First-principles data

When ZnAlPSe in R3m is calculated with WC, the hole effective mass (harmonic mean over directions) is 0.295 mₑ, the Hill-averaged shear modulus G_H is 37.30 GPa, the Young's modulus E in the Hill approximation is 95.64 GPa, the C11 is 130.4 GPa and the C12 is 48.48 GPa.
When Li6TeO6 in R-3 is calculated with B1WC, the calculated E_gap is 4.96 eV.
We ran SevenNet-l3i5 (machine-learned potential) on In4AlAs4Sb in Imm2 and found that its V/N is 29.6 A^3/atom.
We ran SevenNet-0 (machine-learned potential) on LaV2O6 in C2/m (remark: doubtful: it relaxed to a cell whose proportions differ from the given one's by over 8%) and found that its V/N is 16.7 A^3/atom.